Simulation summary

Compound & System & Theory & Remark & Initial-state ⟨EB(defect) − EB(no defect)⟩ for the O 1s level of the same atoms [eV] \\
\hline
InGaZnO4 (amorphous) & 11 O atoms (those within 4 Å of the defect) at an O vacancy (charge +2; the missing O was bonded to 1 In, 1 Ga and 1 Zn; nearest metals Zn at 2.0 Å, Ga at 2.3 Å, In at 2.5 Å, Ga at 3.1 Å and Ga at 3.3 Å) & r2SCAN & not checked against measurements; a learned potential made the glass; without the cell's charged background, about 0.2 eV higher per unit of positive charge & 0.41 \\